Simulation summary

PBEsol gives the Ti-Pt-Sn compound Ti6PtSn [Pm-3, No. 200] a min. optical phonon freq. at Γ (imag. as negative) of 108.4 cm^-1, an electron-phonon coupling parameter of 0.642 and an electron mean free path (EMFP) at room temperature of 2.156 nm.

PBEsol gives the scandium indium zirconium carbide ScInZr2C4 [Cmmm, No. 65] a min. optical phonon freq. at Γ (imag. as negative) of 119.5 cm^-1, an electron-phonon coupling parameter of 0.428 and an electron mean free path (EMFP) at room temperature of 5.275 nm.

r2SCAN predicts that TaVGa2 [Amm2] (-0.8% biaxial strain in the (001) plane) has a min. optical phonon freq. at Γ (imag. as negative) of 63.42 cm^-1.

HSE06 gives Nb2W3Al [R-3m] a min. optical phonon freq. at Γ (imag. as negative) of 110.9 cm^-1.

PBEsol gives ordered Sn0.5Ge0.4Si0.1 [Imm2, No. 44] a min. optical phonon freq. at Γ (imag. as negative) of 33.96 cm^-1.

r2SCAN gives the iron boride FeB [Cmcm, No. 63] a min. optical phonon freq. at Γ (imag. as negative) of 249.4 cm^-1.

SevenNet-0 (machine-learned potential) predicts that O6 Pb1 Ru1 Te1 [P312, No. 149] ((0001) in-plane biaxial strain of +2%) has a min. optical phonon freq. at Γ (imag. as negative) of 68.09 cm^-1.

PBE0 gives the strontium ruthenium cadmium hydride SrRuCdH6 [R3m, No. 160] a min. optical phonon freq. at Γ (imag. as negative) of 99.04 cm^-1.

r2SCAN predicts that the Hf-Nb-V-In compound Hf6Nb2VIn3 [Cmmm, No. 65] (remark: doubtful) has a min. optical phonon freq. at Γ (imag. as negative) of 52.67 cm^-1.

PBEsol gives C1 Cd1 N2 [R-3m, No. 166] (+1% (0001) biaxial strain, out-of-plane dimension fixed) a min. optical phonon freq. at Γ (imag. as negative) of 178.0 cm^-1, a ⟨ε∞⟩ of 4.603, a n∞ (orientational average) of 2.145 and an optical anisotropy Δn (ne − no) of 0.732.

optB88-vdW gives AgTl4AlSe8 [P-42m] a min. optical phonon freq. at Γ (imag. as negative) of 18.23 cm^-1.

PBEsol predicts that SrAg5 [F-43m] has a min. optical phonon freq. at Γ (imag. as negative) of 52.22 cm^-1.

PBEsol gives the zinc thallium selenide ZnTl2Se4 [P-42m, No. 111] a min. optical phonon freq. at Γ (imag. as negative) of 36.81 cm^-1.

HSE06 gives the Sc-Pd-Zn compound ScPd2Zn3 [P6/mmm, No. 191] a min. optical phonon freq. at Γ (imag. as negative) of 32.94 cm^-1.

PET-OMat-S (machine-learned potential) gives the Fe-Ga compound FeGa [Cmcm, No. 63] (remark: not the ground state) a min. optical phonon freq. at Γ (imag. as negative) of -39.82 cm^-1.

r2SCAN predicts that the Ni-Pt-Sn compound NiPtSn2 [P-3m1, No. 164] (lattice fixed to that of NiPtBi2) has a min. optical phonon freq. at Γ (imag. as negative) of 79.44 cm^-1.

PET-OMat-S (machine-learned potential) predicts that ordered Ta0.5Nb0.5Mo2 [P-3m1, No. 164] has a min. optical phonon freq. at Γ (imag. as negative) of 153.4 cm^-1.

LDA gives ordered HgS0.5Se0.5 [P-4m2, No. 115] a min. optical phonon freq. at Γ (imag. as negative) of 16.41 cm^-1.

r2SCAN gives the iron zinc germanide Fe6ZnGe [P4/mmm, No. 123] a min. optical phonon freq. at Γ (imag. as negative) of 153.8 cm^-1.

PBEsol predicts that KBiSTe [R3m] has a min. optical phonon freq. at Γ (imag. as negative) of 70.71 cm^-1.

PBEsol gives Cd2 O1 Te1 [I-42d, No. 122] (+3% (001) biaxial strain, out-of-plane dimension fixed) a min. optical phonon freq. at Γ (imag. as negative) of 46.12 cm^-1.

r2SCAN predicts that the yttrium tungsten oxide YWO4 [Cmmm, No. 65] ((001) in-plane biaxial strain of -1%) has a min. optical phonon freq. at Γ (imag. as negative) of -43.15 cm^-1.

SevenNet-l3i5 (machine-learned potential) predicts that the Sc-Ti-Ag compound ScTiAg2 [Pmma, No. 51] (remark: doubtful: it relaxed to a cell whose proportions differ from the given one's by over 8%) has a min. optical phonon freq. at Γ (imag. as negative) of 63.29 cm^-1.

PBEsol gives Cd2 Hg3 S3 Se2 [Imm2, No. 44] ((001) in-plane biaxial strain of +1.2%) a min. optical phonon freq. at Γ (imag. as negative) of 22.92 cm^-1.

PET-OMat-S (machine-learned potential) predicts that the rubidium hafnium chloride Rb2HfCl6 [P-3m1, No. 164] has a min. optical phonon freq. at Γ (imag. as negative) of 17.34 cm^-1.

PBEsol gives the scandium aluminum oxide Sc6Al2O [Fm-3m, No. 225] a min. optical phonon freq. at Γ (imag. as negative) of 106.0 cm^-1.

r2SCAN predicts that BaCaAg2As2 [P-3m1] (+1% biaxial strain in the (11-20) plane) has a min. optical phonon freq. at Γ (imag. as negative) of 43.94 cm^-1.

r2SCAN predicts that the calcium scandium niobium oxide Ca2ScNbO6 [R-3, No. 148] (lattice fixed to that of Sr2ScNbO6) has a min. optical phonon freq. at Γ (imag. as negative) of -66.45 cm^-1.

r2SCAN predicts that cubic MnZrF6 [Fm-3m, No. 225] ((001) in-plane biaxial strain of -1%) has a min. optical phonon freq. at Γ (imag. as negative) of -59.66 cm^-1.

HSE06 gives Cd4 S1 Se2 Te3 Zn2 [P1, No. 1] ((100) in-plane biaxial strain of +2%) a min. optical phonon freq. at Γ (imag. as negative) of 38.21 cm^-1.

PBEsol gives the Hf-Zr-Ir-Pt compound Hf2ZrIr6Pt3 [C2/m, No. 12] a min. optical phonon freq. at Γ (imag. as negative) of 91.16 cm^-1.

PBEsol gives the Fe-Co-Ni-Pd compound Fe6Co4NiPd [C2/m, No. 12] a min. optical phonon freq. at Γ (imag. as negative) of -87.16 cm^-1.